HSE12s gives substitutional phosphorus on the nitrogen site in NiCN2 [Cmcm] (sublattice concentration 1/16) a calculated gap between filled and empty levels of 2.395 eV and a largest spin moment on one atom of 1.699 μB.
DFT-LDA predicts that a neutral copper-on-gallium antisite in GaCd2CuS4 [Cm] (32-site supercell) has a calculated gap between filled and empty levels of 0.000 eV.
DFT-LDA predicts that a neutral phosphorus interstitial in Al3Ga4P3As4 [R3m] (42-site supercell) has a calculated gap between filled and empty levels of 0.000 eV.
MN15 predicts that a neutral vacancy on the oxygen sublattice (next to 2 Ta and 1 Ti) in Ta2TiMgO8 [C2] (48-site supercell) has a calculated gap between filled and empty levels of 3.103 eV.